{"formula": "two-atom system of uncharged Sr and Re in free space", "case": "pair energy minus the sum of the isolated-atom energies, lowest state found", "xc": "scalar-relativistic r²SCAN", "remark": "not checked against measurements; lacks spin-orbit coupling, which matters here", "interaction energy ΔE_int at 1.1 Å [eV]": 142.9, "interaction energy ΔE_int at 1.2 Å [eV]": 90.80, "interaction energy ΔE_int at 1.3 Å [eV]": 58.13, "interaction energy ΔE_int at 1.4 Å [eV]": 36.85, "interaction energy ΔE_int at 1.5 Å [eV]": 23.04, "interaction energy ΔE_int at 1.6 Å [eV]": 14.24}
{"formula": "Si(001)-2×1 surface without adsorbates", "case": "band of the As-H stretch of AsH2 bonded to Si (the lower in wavenumber of 2 such; one mode per cell) at the reacting site after the step AsH3(g) → AsH2* + H* (at the two atoms of one dimer (bare Si and bare Ge)), 2.4 nm² supercell", "xc": "rev-vdW-DF2", "remark": "the product may have lower forms", "average length of the bonds undergoing the stretching vibration [Å]": 1.544}
{"formula": "near-interface Si dangling bond backed by three Si, HfSiO4 on Si(001)", "case": "0.5 Å into the Si from interface 2, the lower (001) face of Si against HfSiO4, total charge 0, reaction: Si-H → bare Si + H in a nearby bond", "xc": "r²SCAN + harmonic transition-state theory", "remark": "one path at one site in one model; only H's modes are counted; no tunnelling; the same calculation in HSE06 missed its lab check", "H/D KIE for the forward step at 125 °C": 1.8, "H/D KIE for the forward step at 400 °C": 1.6, "deuterium kinetic isotope effect (k_H/k_D) for the backward reaction at 125 °C": 1.8, "deuterium kinetic isotope effect (k_H/k_D) for the backward reaction at 400 °C": 1.6}
{"formula": "C2 adsorbed on Al-terminated γ-TiAl(110)", "xc": "rev-vdW-DF2", "remark": "this method missed its lab check", "formation energy relative to CH4(g) and H2(g) [eV]": 2.85}
{"formula": "elementary reaction *Al(Me-amd)(C2H5)2 → *Al(Me-amd)(C2H5) + *C2H5 on NiAl(110) (Al/Ni termination)", "case": "Me-amd: N,N'-dimethylacetamidinate", "xc": "RPBE//rev-vdW-DF2", "apparent activation barrier, referenced to the gas-phase reactant [eV]": 0.80}
{"formula": "alpha-Al2O3", "sg": "R-3c, rhombohedral", "case": "point defect Mo_Al, charge +3, atom: O with 1 Mo at 1.83 Å and 3 Al at 1.94 to 2.15 Å, 1.8 Å from the defect", "xc": "r²SCAN ΔSCF", "remark": "such values missed their lab check", "O 1s binding energy shift with respect to the pristine bulk [eV]": 2.18, "O 1s initial-state CLS vs. defect-free bulk [eV]": 3.36, "screening contribution to the O 1s binding-energy shift with respect to the pristine crystal [eV]": -1.18}
{"formula": "polar Pca2₁ phase of ZrO2 with 3.12 cat.% Y and F on 1.56% of anion sites", "case": "0 GPa, Zr31YO63F quasirandom supercell, single configuration", "xc": "LDA", "remark": "not checked against measurements", "mean optical dielectric constant": 5.43}
{"formula": "non-crystalline SiO2", "case": "one N2 molecule, most favorable site in one cell, center to nearest glass atom 3.2 Å before insertion, shortest contact after insertion 3.16 Å for N–O, no thermal motion", "xc": "r²SCAN+rVV10", "remark": "a learned potential made the glass", "highest harmonic frequency of the guest (host atoms fixed) [1/cm]": 2500, "harmonic wavenumber ν̃ of the 2nd highest guest mode in a rigid glass matrix [1/cm]": 90, "3rd highest harmonic frequency from the guest-only partial Hessian [1/cm]": 70, "rigid-host harmonic frequency ω of guest mode 4 (in descending order of frequency) [1/cm]": 60, "rigid-host harmonic frequency ω of guest mode 5 (in descending order of frequency) [1/cm]": 30}